Simulation summary

Crystal & Space group & Theory & Result \\
\hline
sigma-phase PtNb$_{2}$ & - & r2SCAN & density of states at the Fermi energy 0.93 per eV per atom \\
Ag$_{2}$YGeSe$_{4}$ & Cm, monoclinic & r2SCAN & first-neighbor distance r(Ge–Se) 2.51 Å; first-neighbor distance r(Ag–Se) 2.77 Å; first-neighbor distance r(Y–Se) 2.78 Å \\